Computed values

[HSE06+D3] Ga3Se2S (#156), at 2 GPa: computed Eg = 1.78 eV